1. wurtzite AlN in P63mc, Be on Al's site next to S on N's site, charge +1, spin 1/2, about Cs symmetry, nucleus: Be with 2 N at 1.63 Å and 1 S at 2.04 Å, part of the defect, 2.5 Å from the atom with the most spin: PBEsol on HSE06 geometries A_iso(⁹Be) 0.06 MHz, ⁹Be anisotropic hyperfine parameter b (A∥ = a + 2b) -0.47 MHz, C_Q(⁹Be) -2.02 MHz, Voronoi spin population of the atom 0.010 electrons
2. wurtzite GaN in P63mc, Be on Ga's site next to Fe on Ga's site, charge -1, spin 5/2, about C1 symmetry, nucleus: Be with 4 N at 1.82 to 1.84 Å, part of the defect, 3.13 Å from the atom with the most spin: r²SCAN on HSE06 geometries A_iso(⁹Be) -0.44 MHz, ⁹Be anisotropic hyperfine parameter b (A∥ = a + 2b) -0.35 MHz, C_Q(⁹Be) -0.06 MHz, Voronoi spin population of the atom 0.013 electrons
3. C in Fd-3m, no. 227, (Be(C) + Be(C)) complex, charge +1, spin 1/2, about Cs symmetry, nucleus: Be with 6 C at 1.60 to 1.97 Å and 1 Be at 1.84 Å, part of the defect, 3.22 Å from the atom with the most spin: HSE A_iso(⁹Be) 0.20 MHz, ⁹Be anisotropic hyperfine parameter b (A∥ = a + 2b) -1.06 MHz, C_Q(⁹Be) 1.75 MHz, η_Q 0.39, Voronoi spin population of the atom 0.017 electrons, PAW-sphere p spin population of the atom 0.019 electrons
4. bixbyite In2O3 in Ia-3, no. 206, Be(In) center, charge 0, spin 1/2, on the In site with 6 O at a mean 2.19 Å, about C1 symmetry, nucleus: Be with 3 O at 1.60 to 1.66 Å, part of the defect, 2.99 Å from the atom with the most spin: PBEsol on HSE06 geometries (remark: a lower, rearranged state exists) A_iso(⁹Be) 0.31 MHz, ⁹Be anisotropic hyperfine parameter b (A∥ = a + 2b) -0.24 MHz, C_Q(⁹Be) 1.91 MHz, Voronoi spin population of the atom -0.002 electrons